formula; space group; theory; remark; net magnetic moment μ [μB per atom]
SrLa4Sb4Se; I4/mmm; r2SCAN; -; 0.0
tetragonal yttrium orthoniobate; #141; r2SCAN; -; 0.0
HfZrIr; Pnma; r2SCAN; -; 0.0
monoclinic AgAuBr4; #13; rev-vdW-DF2; -; 0.0
tetragonal KLiHfF6; #131; PBE; -; 0.0
Na2Ca2NCl3; R-3m; r2SCAN; -; 0.0
Na2NiMn4Cl13; C2/m; r²SCAN+U; the magnetic order is undecided; 1.1
cubic YPt2Sn; #225; r2SCAN; -; 0.0
perovskite-type ScRh3B; -; PBE; -; 0.0
cubic caesium hexafluorozirconate; #225; PBE; -; 0.0
SrMg2Br6; P-31m; HSE06+D3; -; 0.0
rhombohedral Cd2Co3O8; #166; r2SCAN; the magnetic order is undecided; 0.2
hexagonal YScSe3; #194; r²SCAN+rVV10; -; 0.0
monoclinic K2FeVO5; #5; r²SCAN+U; -; 0.0
rhombohedral CaIn2P2; #166; PBE; -; 0.0
rhombohedral La2Ni12Zn5; #155; r2SCAN; -; 0.0
monoclinic ordered Sr1.5Ca0.5MgAs2; #8; r²SCAN+rVV10; -; 0.0
rhombohedral V2Ru3Ge2; #160; PBE; -; 0.0
tetragonal Ga2SiSe; #122; PBE; -; 0.0
CsFeO2; I-4; r²SCAN+U; -; 0.0
Zr6NiSi2; I4/m; r2SCAN; -; 0.0
cubic barium selenite; #198; PBE; -; 0.0
orthorhombic BaLuAuSe3; #63; r²SCAN+rVV10; -; 0.0
hexagonal Lu3BO6; #189; PBE0; -; 0.0